Relaxed structures from a DFT study of interstitial H near the interface of SiO2 on Si(001)

They can include metastable forms and reference structures, such as a clean host or a free molecule. Learned potentials proposed many of the starting structures, and made any amorphous part.

A periodic cell (H7O86Si166, net moment 1 μB), relaxed in r2SCAN:
259
Lattice="12.1738 0 0 0 12.1738 0 -0.3008 0.1299 29.8115" pbc="T T T"
O 0.969 8.325 0.002
O 5.975 6.068 0.103
Si 9.361 11.249 0.111
O 3.813 1.387 0.213
Si 2.465 8.948 0.405
Si 2.262 0.922 0.54
O 10.42 10.088 0.478
Si 4.486 5.551 0.639
Si 11.73 7.676 0.632
Si 7.117 10.565 0.629
Si 5.291 1.92 0.699
Si 11.91 3.908 0.732
Si 7.463 6.616 0.673
Si 9.562 3.283 0.893
O 9.88 0.304 1.012
Si 2.325 10.981 1.682
Si 3.521 7.338 1.825
Si 6.115 0.078 1.925
Si 7.205 8.588 1.933
Si 10.909 9.431 1.923
Si 1.117 2.433 1.95
Si 8.415 4.964 2.036
Si 12.104 5.867 1.984
Si 4.823 3.735 2.072
Si 9.663 1.393 2.219
Si 4.175 11.559 3.148
Si 5.327 8.008 3.243
Si 0.516 10.416 3.165
Si 2.92 3.139 3.317
Si 1.766 6.639 3.261
Si 9.041 9.092 3.332
Si 7.806 0.688 3.435
Si 6.644 4.283 3.412
Si 10.249 5.554 3.388
Si 11.582 1.781 3.45
Si 1.125 8.548 4.545
Si 3.545 1.219 4.565
Si 5.993 6.178 4.645
Si 4.752 9.803 4.631
Si 10.876 3.677 4.696
Si 2.364 4.916 4.725
Si 8.442 10.96 4.671
Si -0.049 12.108 4.724
Si 7.205 2.48 4.79
Si 9.652 7.342 4.762
Si 1.779 0.608 6.021
Si 5.331 1.833 6.024
Si 0.52 4.305 6.05
Si 4.201 5.528 6.042
Si 11.521 7.97 6.022
Si 2.929 9.155 5.975
Si 6.594 10.368 6.014
Si 10.261 11.556 6.05
Si 9.064 3.071 6.082
Si 7.8 6.735 6.062
Si 9.667 1.228 7.402
Si 1.141 2.453 7.372
Si 4.774 3.675 7.385
Si 8.427 4.902 7.417
Si -0.075 6.134 7.395
Si 3.565 7.353 7.382
Si 7.203 8.558 7.413
Si 10.877 9.755 7.422
Si 2.355 10.964 7.385
Si 5.984 12.193 7.383
Si 7.82 0.637 8.738
Si 11.492 1.856 8.748
Si 2.954 3.077 8.744
Si 6.597 4.271 8.762
Si 10.267 5.521 8.753
Si 1.75 6.725 8.752
Si 5.386 7.938 8.772
Si 9.04 9.143 8.777
Si 0.528 10.392 8.762
Si 4.169 11.571 8.752
Si -0.079 0.052 10.123
Si 3.558 1.244 10.097
Si 7.229 2.457 10.119
Si 10.893 3.691 10.111
Si 2.368 4.898 10.117
Si 5.983 6.092 10.137
Si 9.633 7.303 10.141
Si 1.119 8.547 10.098
Si 4.781 9.764 10.123
Si 8.431 10.996 10.106
Si 2.944 9.136 11.45
Si 1.742 0.659 11.488
Si 5.387 1.844 11.452
Si 9.058 3.101 11.472
Si 0.563 4.276 11.478
Si 4.165 5.494 11.526
Si 7.81 6.678 11.514
Si 11.475 7.925 11.464
Si 6.606 10.394 11.469
Si 10.254 11.624 11.462
Si 9.675 1.296 12.829
Si -0.038 6.1 12.818
Si 7.183 8.547 12.797
Si 10.827 9.765 12.776
Si 2.328 10.959 12.777
Si 5.99 12.222 12.836
Si 1.181 2.482 12.899
Si 4.803 3.636 12.857
Si 8.441 4.863 12.925
Si 3.527 7.346 12.862
Si 8.985 9.196 14.13
Si 0.494 10.323 14.099
Si 4.135 11.55 14.142
Si 7.824 0.746 14.169
Si 11.491 1.901 14.22
Si 10.351 5.509 14.195
Si 5.368 7.977 14.177
Si 3.046 3.01 14.295
Si 6.574 4.224 14.289
Si 1.732 6.694 14.26
Si 9.715 7.399 15.447
Si 8.364 11.065 15.447
Si -0.105 12.152 15.429
Si 5.972 6.162 15.502
Si 3.586 1.099 15.639
Si 10.92 3.71 15.647
Si 2.501 4.888 15.612
Si 1.046 8.544 15.57
Si 4.769 9.781 15.564
Si 7.147 2.39 15.758
Si 7.939 6.589 16.665
Si 10.274 11.438 16.734
Si 1.769 0.103 16.82
Si 2.824 9.353 16.834
Si 6.437 10.926 16.791
Si 8.887 3.552 16.9
Si 0.679 4.322 16.938
Si 11.245 8.461 16.899
Si 5.535 1.048 17.009
Si 4.301 5.571 17.03
O 8.288 5.062 17.147
O 10.726 9.957 17.268
O 2.317 10.822 17.339
O 0.4 5.783 17.605
H 4.792 4.348 17.734
H 10.031 0.151 17.904
O 7.841 7.621 17.925
O 1.256 0.767 18.217
O 1.036 3.354 18.208
O 3.06 8.424 18.179
O 6.885 10.159 18.188
O 9.233 3.1 18.44
O 11.343 7.844 18.409
Si 4.137 7.3 18.668
Si 7.024 8.675 18.829
Si 11.711 6.343 18.85
O 10.372 5.467 18.995
O 5.53 8.078 18.977
Si 1.581 2.095 19.06
Si 4.606 1.349 19.211
O 3.193 2.19 19.248
Si 9.669 4.149 19.607
O 4.332 12.022 19.81
O 3.707 6.717 20.146
H 11.851 10.323 20.144
O 5.618 2.143 20.2
O 0.424 6.325 20.181
O 7.829 8.812 20.22
O 8.397 4.641 20.444
O 0.788 1.982 20.468
O 10.762 3.421 20.511
H 2.133 11.008 20.585
O 6.062 5.72 20.802
O 10.589 0.875 21.143
O 8 1.477 21.076
H 2.403 7.969 21.104
O 8.712 11.149 21.125
Si 3.463 11.391 21.054
Si 11.536 2.2 21.198
Si 4.698 6.357 21.401
Si 6.551 2.033 21.517
Si 7.264 4.928 21.534
Si 8.121 9.702 21.54
Si 9.106 0.445 21.649
Si 0.539 6.934 21.67
O 4.208 10.099 21.682
O 1.718 8.031 21.778
O 6.726 3.52 22.133
O 11.317 7.639 22.058
O 3.345 0.353 22.206
O 5.064 7.702 22.207
O 3.996 5.244 22.335
O 6.723 9.827 22.33
O 9.2 9.039 22.522
O 5.863 1.072 22.637
O 0.778 5.664 22.645
Si 5.235 9.262 22.595
O 11.772 2.649 22.734
O 7.771 5.847 22.769
Si 4.337 1.134 23.209
O 3.899 2.684 23.171
O 9.962 4.573 23.204
Si 10.393 8.235 23.227
O 9.018 0.535 23.266
Si 3.871 4.229 23.59
Si 10.991 3.512 23.86
Si 8.949 5.653 23.863
O 9.735 7.039 24.111
Si 1.071 5.3 24.183
O 11.291 9.146 24.226
O 4.976 9.431 24.194
O 2.449 4.49 24.299
O 11.29 0.237 24.461
Si 9.839 0.933 24.591
O 4.245 0.449 24.682
O -0.102 4.325 24.746
O 5.039 4.507 24.684
O 10.085 2.521 24.756
O 1.139 6.664 25.031
O 1.693 11.994 24.96
O 4.801 7.05 25.129
O 8.379 5.11 25.265
Si 5.43 8.504 25.449
O 7.057 8.489 25.599
Si 0.216 12.158 25.604
Si 11.177 9.377 25.835
Si 3.083 12.275 25.758
O 9.053 0.439 25.891
Si 4.94 5.618 25.86
O 9.583 9.427 26.092
O -0.247 10.751 26.3
Si 1.114 7.374 26.48
O 2.257 8.521 26.502
O 0.31 1.319 26.562
O 11.86 8.134 26.639
Si 8.068 9.26 26.614
O 2.907 1.394 26.728
Si 7.743 5.071 26.743
O 3.307 11.003 26.726
O 3.668 5.255 26.768
O 6.274 5.744 26.753
O 7.447 10.746 26.814
O 4.816 8.971 26.878
O 7.451 3.548 27.182
Si 8.27 12.09 27.181
Si 3.321 9.478 27.254
Si 1.554 1.927 27.454
O 1.746 3.548 27.614
O 1.377 6.207 27.593
O 7.262 1.03 27.756
Si 2.47 5.006 27.813
O 8.728 5.869 27.758
O 8.166 8.466 28.017
Si 7.28 2.511 28.401
O 9.319 11.725 28.357
Si 8.736 7.148 28.789
O 3.019 9.382 28.844
O 1.269 1.209 28.882
H -0.163 4.277 29.135
O 5.888 2.61 29.241
H 6.028 10.478 29.198
O 8.558 2.791 29.346
O 3.155 5.153 29.277
O 10.266 7.42 29.32

A periodic cell (H7O86Si166, net moment 1 μB), relaxed in r2SCAN:
259
Lattice="12.1738 0 0 0 12.1738 0 -0.3008 0.1299 29.8115" pbc="T T T"
O 5.983 6.071 0.094
Si 9.364 11.247 0.113
O 3.814 1.39 0.199
Si 2.468 8.948 0.41
Si 2.265 0.924 0.541
O 10.424 10.088 0.476
Si 4.496 5.554 0.639
Si 11.736 7.677 0.63
Si 7.119 10.567 0.63
Si 5.292 1.921 0.694
Si 11.914 3.907 0.729
Si 7.468 6.619 0.675
Si 9.565 3.286 0.887
O 9.887 0.311 0.999
Si 2.328 10.982 1.68
Si 3.526 7.338 1.825
Si 6.117 0.081 1.922
Si 1.123 2.435 1.949
Si 7.209 8.59 1.932
Si 10.915 9.43 1.923
Si 8.421 4.966 2.034
Si 12.109 5.867 1.978
Si 4.829 3.736 2.067
Si 9.667 1.396 2.211
Si 4.178 11.56 3.145
Si 5.332 8.009 3.24
Si 0.52 10.417 3.163
Si 2.926 3.14 3.313
Si 1.77 6.639 3.257
Si 9.046 9.092 3.329
Si 7.812 0.689 3.429
Si 11.585 1.783 3.446
Si 6.65 4.285 3.408
Si 10.256 5.554 3.385
Si 1.13 8.548 4.542
Si 3.551 1.22 4.562
Si 5.999 6.179 4.643
Si 4.756 9.804 4.629
Si 10.884 3.678 4.693
Si 2.37 4.917 4.722
Si 8.447 10.962 4.668
Si -0.044 12.11 4.721
Si 7.211 2.481 4.787
Si 9.657 7.342 4.759
Si 1.784 0.61 6.016
Si 5.338 1.833 6.02
Si 0.528 4.305 6.049
Si 4.207 5.529 6.039
Si 11.527 7.971 6.019
Si 2.935 9.155 5.973
Si 6.599 10.367 6.01
Si 10.266 11.556 6.047
Si 9.071 3.071 6.078
Si 7.806 6.734 6.06
Si 9.673 1.228 7.398
Si 1.149 2.454 7.37
Si 4.782 3.676 7.377
Si 8.435 4.901 7.411
Si -0.069 6.135 7.391
Si 3.572 7.354 7.376
Si 7.208 8.559 7.405
Si 10.883 9.755 7.419
Si 2.362 10.967 7.378
Si 5.991 12.194 7.375
Si 7.825 0.635 8.735
Si 11.498 1.856 8.745
Si 2.965 3.076 8.741
Si 10.274 5.519 8.75
Si 1.757 6.724 8.748
Si 4.176 11.575 8.745
Si 6.605 4.27 8.755
Si 5.393 7.938 8.765
Si 9.045 9.143 8.771
Si 0.536 10.394 8.758
Si -0.07 0.053 10.12
Si 3.57 1.246 10.099
Si 7.233 2.455 10.116
Si 10.9 3.691 10.109
Si 2.377 4.897 10.114
Si 5.991 6.092 10.131
Si 9.639 7.302 10.134
Si 1.129 8.548 10.093
Si 4.789 9.767 10.116
Si 8.44 10.994 10.103
Si 2.956 9.137 11.445
Si 1.752 0.663 11.484
Si 5.398 1.845 11.457
Si 9.063 3.093 11.462
Si 0.573 4.267 11.473
Si 4.178 5.491 11.518
Si 7.815 6.676 11.507
Si 11.482 7.922 11.451
Si 6.612 10.397 11.463
Si 10.263 11.624 11.456
Si 9.683 1.292 12.826
Si -0.026 6.099 12.802
Si 7.18 8.546 12.786
Si 10.837 9.761 12.766
Si 2.345 10.964 12.768
Si 6.008 12.222 12.837
Si 1.188 2.479 12.905
Si 4.806 3.639 12.857
Si 8.442 4.855 12.91
Si 3.549 7.345 12.851
Si 8.987 9.206 14.114
Si 0.501 10.329 14.09
Si 4.149 11.557 14.138
Si 7.842 0.743 14.183
Si 11.497 1.884 14.228
Si 10.364 5.482 14.168
Si 1.755 6.679 14.242
Si 5.376 7.981 14.186
Si 3.051 3.01 14.304
Si 6.581 4.223 14.289
Si 9.693 7.367 15.392
Si -0.099 12.136 15.443
Si 5.982 6.161 15.508
Si 1.124 8.55 15.534
Si 8.376 11.056 15.464
Si 3.598 1.102 15.64
Si 10.924 3.702 15.64
Si 2.513 4.897 15.621
Si 4.781 9.796 15.568
Si 7.158 2.393 15.764
Si 7.945 6.585 16.673
Si 11.27 8.473 16.693
Si 10.289 11.402 16.749
Si 1.779 0.117 16.816
Si 6.442 10.936 16.801
Si 8.896 3.558 16.898
Si 0.673 4.338 16.92
Si 2.853 9.388 16.857
Si 5.544 1.054 17.016
Si 4.312 5.579 17.04
O 8.322 5.076 17.19
O 10.743 9.894 17.309
O 2.302 10.836 17.383
O 0.325 5.821 17.587
H 4.798 4.368 17.77
O 7.887 7.641 17.927
H 10.06 12.239 17.957
O 1.246 0.831 18.186
O 3.084 8.451 18.202
O 6.884 10.164 18.205
O 1.026 3.437 18.252
O 9.264 3.103 18.439
O 11.333 7.841 18.409
Si 4.151 7.309 18.673
Si 7.041 8.679 18.828
Si 11.72 6.258 18.902
O 5.561 8.057 18.998
H 10.863 8.456 18.994
Si 1.579 2.14 19.053
O 10.338 5.503 19.091
Si 4.6 1.367 19.206
O 3.191 2.222 19.245
Si 9.644 4.129 19.633
O 4.311 12.043 19.813
O 5.611 2.151 20.208
O 0.457 6.37 20.19
O 3.702 6.732 20.152
O 7.888 8.817 20.205
O 0.788 1.999 20.463
O 10.764 3.434 20.527
O 8.361 4.604 20.452
H 2.121 11.016 20.588
O 6.047 5.71 20.814
O 10.588 0.885 21.143
O 7.994 1.484 21.084
H 2.445 7.965 21.148
O 8.724 11.157 21.12
Si 3.451 11.402 21.054
Si 11.542 2.205 21.205
Si 4.688 6.358 21.407
Si 6.539 2.029 21.526
Si 8.122 9.714 21.537
Si 7.241 4.914 21.552
Si 9.106 0.455 21.654
Si 0.553 6.967 21.701
O 4.195 10.102 21.673
O 1.731 8.06 21.79
O 11.32 7.695 22.012
O 3.33 0.351 22.216
O 6.708 3.511 22.16
O 5.056 7.706 22.207
O 3.971 5.25 22.334
O 6.711 9.829 22.293
O 9.197 9.052 22.526
O 5.853 1.057 22.636
Si 5.224 9.268 22.587
O 11.781 2.654 22.74
O 0.752 5.693 22.663
O 7.769 5.846 22.767
Si 4.329 1.131 23.215
O 3.9 2.683 23.165
O 9.952 4.559 23.194
Si 10.396 8.247 23.221
O 9.021 0.531 23.267
Si 3.859 4.227 23.588
Si 10.985 3.509 23.864
Si 8.95 5.647 23.859
O 9.76 7.026 24.076
Si 1.06 5.304 24.2
O 11.305 9.142 24.219
O 4.984 9.441 24.185
O 2.428 4.476 24.284
O 11.297 0.24 24.454
Si 9.842 0.927 24.596
O 4.244 0.45 24.686
O 5.026 4.516 24.676
O 10.081 2.517 24.756
O -0.121 4.337 24.751
O 1.147 6.667 25.04
O 1.696 11.992 24.962
O 4.801 7.058 25.115
O 8.385 5.122 25.265
Si 5.433 8.51 25.443
O 7.06 8.492 25.586
Si 0.219 12.163 25.605
Si 11.178 9.379 25.834
Si 3.084 12.276 25.765
O 9.062 0.428 25.891
Si 4.934 5.628 25.854
O 9.582 9.421 26.067
O -0.251 10.755 26.295
Si 1.118 7.38 26.492
O 2.259 8.527 26.504
O 0.312 1.325 26.557
O 11.86 8.137 26.634
Si 8.07 9.26 26.609
O 2.906 1.399 26.726
Si 7.741 5.076 26.744
O 6.272 5.749 26.739
O 3.311 11.006 26.731
O 3.656 5.27 26.752
O 7.449 10.746 26.803
O 4.819 8.975 26.87
O 7.446 3.552 27.172
Si 8.271 12.087 27.183
Si 3.326 9.48 27.261
Si 1.555 1.932 27.458
O 1.748 3.554 27.605
O 1.375 6.211 27.6
O 7.267 1.035 27.744
Si 2.473 5.011 27.815
O 8.726 5.873 27.755
O 8.174 8.466 28.006
Si 7.28 2.515 28.397
O 9.319 11.716 28.354
Si 8.741 7.151 28.792
O 3.028 9.379 28.846
O 1.268 1.212 28.879
H -0.159 4.274 29.131
O 5.887 2.608 29.231
H 6.039 10.482 29.192
O 8.56 2.8 29.334
O 3.17 5.154 29.268
O 10.273 7.424 29.311
O 0.674 8.456 29.802

A periodic cell (H7O86Si166, charge -1), relaxed in r2SCAN:
259
Lattice="12.1738 0 0 0 12.1738 0 -0.3008 0.1299 29.8115" pbc="T T T"
O 0.979 8.333 0
O 5.985 6.078 0.105
Si 9.361 11.259 0.115
O 3.821 1.394 0.216
Si 2.478 8.955 0.394
Si 2.268 0.936 0.543
O 10.42 10.099 0.485
Si 4.492 5.562 0.633
Si 11.739 7.686 0.634
Si 7.119 10.571 0.636
Si 5.301 1.928 0.7
Si 11.915 3.914 0.744
Si 7.472 6.626 0.676
Si 9.565 3.291 0.9
O 9.875 0.313 1.02
Si 2.33 10.987 1.679
Si 3.524 7.345 1.827
Si 6.118 0.085 1.934
Si 7.209 8.593 1.942
Si 10.914 9.437 1.928
Si 1.119 2.437 1.962
Si 8.417 4.972 2.043
Si 12.105 5.877 1.991
Si 4.823 3.743 2.07
Si 9.661 1.402 2.229
Si 0.521 10.419 3.171
Si 4.176 11.564 3.156
Si 2.923 3.143 3.327
Si 1.769 6.643 3.269
Si 5.328 8.011 3.252
Si 9.046 9.095 3.341
Si 7.807 0.692 3.449
Si 6.642 4.288 3.418
Si 10.251 5.557 3.398
Si 11.582 1.783 3.462
Si 3.544 1.221 4.579
Si 1.124 8.549 4.556
Si 4.749 9.805 4.642
Si 10.874 3.679 4.71
Si 2.361 4.917 4.737
Si 5.988 6.179 4.657
Si 8.443 10.961 4.684
Si -0.049 12.108 4.736
Si 7.199 2.485 4.803
Si 9.65 7.343 4.774
Si 1.777 0.607 6.039
Si 5.327 1.835 6.043
Si 11.52 7.967 6.037
Si 2.927 9.154 5.991
Si 6.593 10.367 6.027
Si 9.059 3.071 6.097
Si 0.517 4.303 6.068
Si 4.196 5.528 6.059
Si 7.796 6.734 6.076
Si 10.261 11.552 6.066
Si 9.662 1.224 7.418
Si 1.134 2.449 7.396
Si 4.765 3.676 7.408
Si 8.419 4.901 7.435
Si 12.091 6.13 7.417
Si 3.556 7.35 7.402
Si 7.196 8.555 7.429
Si 10.873 9.748 7.44
Si 2.35 10.96 7.405
Si 5.981 12.191 7.399
Si 7.816 0.631 8.76
Si 11.483 1.846 8.772
Si 2.944 3.078 8.773
Si 6.591 4.269 8.785
Si 10.257 5.516 8.777
Si 1.741 6.723 8.779
Si 5.379 7.931 8.791
Si 9.033 9.136 8.795
Si 0.523 10.381 8.787
Si 4.168 11.564 8.77
Si 3.556 1.236 10.114
Si 7.223 2.453 10.142
Si 10.879 3.682 10.135
Si 1.106 8.538 10.137
Si 4.772 9.753 10.145
Si 8.419 10.983 10.128
Si -0.094 12.208 10.148
Si 2.355 4.899 10.153
Si 5.977 6.089 10.165
Si 9.62 7.298 10.169
Si 1.737 0.644 11.496
Si 5.384 1.832 11.476
Si 9.049 3.091 11.505
Si 0.537 4.281 11.509
Si 11.452 7.92 11.506
Si 2.939 9.124 11.482
Si 6.597 10.371 11.494
Si 10.237 11.599 11.495
Si 4.162 5.491 11.558
Si 7.801 6.672 11.551
Si 7.172 8.536 12.847
Si 10.781 9.743 12.838
Si 2.313 10.951 12.801
Si 9.652 1.27 12.854
Si 1.175 2.471 12.894
Si 4.807 3.627 12.88
Si -0.079 6.096 12.871
Si 3.534 7.342 12.908
Si 5.979 12.198 12.852
Si 8.437 4.856 12.96
Si 0.473 10.315 14.12
Si 7.812 0.674 14.201
Si 11.493 1.877 14.209
Si 5.371 7.97 14.248
Si 8.945 9.17 14.231
Si 4.125 11.534 14.162
Si 3.029 3.008 14.293
Si 6.579 4.211 14.319
Si 10.309 5.526 14.279
Si 1.716 6.693 14.278
Si -0.131 12.146 15.448
Si 3.559 1.103 15.632
Si 10.929 3.666 15.639
Si 2.496 4.883 15.613
Si 5.999 6.139 15.555
Si 9.617 7.38 15.604
Si 1.019 8.538 15.585
Si 4.773 9.801 15.617
Si 8.29 11.025 15.564
Si 7.137 2.336 15.746
Si 1.752 0.112 16.828
Si 2.801 9.359 16.831
Si 10.253 11.431 16.765
Si 8.925 3.392 16.895
Si 0.67 4.317 16.924
Si 7.903 6.443 16.896
Si 11.23 8.463 16.938
Si 5.488 1.091 17.013
Si 4.286 5.567 17.027
Si 6.354 10.994 16.956
O 8.282 4.867 17.079
H 7.88 8.987 17.244
O 10.777 9.978 17.313
O 2.283 10.826 17.341
O 0.375 5.789 17.561
H 4.747 4.341 17.748
H 10.042 0.162 17.928
O 1.282 0.797 18.23
O 1.009 3.379 18.221
O 3.015 8.409 18.158
O 7.707 7.06 18.363
O 11.352 7.837 18.447
O 6.623 10.392 18.437
O 9.294 2.998 18.45
Si 4.2 7.364 18.592
Si 7.164 8.702 18.572
O 5.564 8.186 18.712
Si 11.691 6.314 18.825
O 10.357 5.421 18.922
Si 1.591 2.134 19.067
Si 4.59 1.398 19.213
O 3.196 2.274 19.256
Si 9.686 4.108 19.578
O 4.263 12.086 19.809
O 7.953 8.9 20.02
O 3.799 6.795 20.095
O 5.625 2.156 20.207
O 0.39 6.238 20.166
O 8.412 4.573 20.426
O 0.818 2.007 20.485
O 10.802 3.459 20.52
H 2.122 11.005 20.636
O 6.092 5.714 20.778
H 2.436 7.866 20.995
O 8.018 1.502 21.079
O 8.778 11.188 21.098
Si 3.46 11.405 21.061
O 10.617 0.917 21.159
Si 11.567 2.235 21.208
Si 4.744 6.382 21.358
Si 8.172 9.71 21.377
Si 6.565 2.045 21.516
Si 7.288 4.92 21.503
Si 9.132 0.472 21.642
Si 0.556 6.897 21.627
O 1.757 7.971 21.674
O 4.237 10.12 21.663
O 11.366 7.635 22.049
O 6.732 3.531 22.138
O 3.356 0.349 22.239
O 5.106 7.707 22.197
O 6.777 9.811 22.194
O 4.007 5.272 22.285
O 9.228 9.028 22.396
Si 5.3 9.278 22.526
O 5.884 1.078 22.639
O 0.796 5.647 22.629
O 11.807 2.679 22.748
O 7.804 5.845 22.734
O 3.934 2.704 23.15
Si 4.359 1.15 23.209
O 10.002 4.603 23.217
Si 10.394 8.257 23.162
O 9.035 0.567 23.265
Si 3.901 4.258 23.542
Si 8.967 5.68 23.842
Si 11.023 3.538 23.872
O 9.731 7.081 24.076
O 5.073 9.465 24.139
Si 1.105 5.308 24.165
O 11.265 9.187 24.18
O 2.485 4.502 24.273
O 11.314 0.268 24.448
Si 9.861 0.961 24.583
O 5.063 4.554 24.643
O 4.271 0.492 24.699
O 10.111 2.548 24.765
O -0.064 4.345 24.762
O 1.188 6.683 24.999
O 1.717 12.029 24.955
O 4.806 7.092 25.117
O 8.393 5.145 25.252
Si 5.461 8.541 25.412
O 7.085 8.497 25.605
Si 0.236 12.179 25.59
Si 3.102 0.136 25.76
Si 4.95 5.652 25.827
Si 11.187 9.395 25.791
O 9.091 0.457 25.893
O 9.603 9.443 26.101
O -0.227 10.763 26.267
Si 1.14 7.397 26.443
O 2.276 8.55 26.482
O 0.323 1.332 26.564
O 11.88 8.148 26.583
Si 8.088 9.279 26.616
O 2.92 1.425 26.737
Si 7.75 5.102 26.725
O 3.684 5.27 26.741
O 6.279 5.769 26.73
O 3.307 11.04 26.738
O 4.834 9.024 26.835
O 7.468 10.768 26.807
O 7.46 3.581 27.184
Si 3.338 9.504 27.237
Si 8.291 12.111 27.173
Si 1.562 1.952 27.454
O 1.752 3.575 27.607
O 1.397 6.235 27.567
O 7.282 1.057 27.738
O 8.73 5.9 27.747
Si 2.487 5.031 27.789
O 8.18 8.497 28.029
Si 7.292 2.533 28.395
O 9.324 11.744 28.364
Si 8.743 7.17 28.788
O 3.036 9.381 28.83
O 1.275 1.241 28.886
H -0.156 4.279 29.146
O 5.9 2.614 29.241
H 6.03 10.485 29.205
O 8.567 2.808 29.346
O 3.172 5.178 29.255
O 10.276 7.431 29.32
